DFT results

Calculations on the (320) surface of GaAlN2 (space group Pna21) with r²SCAN yield an E<sub>surf</sub> of 2.2 J m⁻².
Calculations on Sc2BiTe (space group Pbcm) (gap: HSE06) with r²SCAN+rVV10, with independent particles yield an absorber thickness for OD = 3 at λ = 193 nm of 53 nm, a film RI at 193 nm of 1.52 and an extinction coefficient k of the film at 193 nm of 2.07.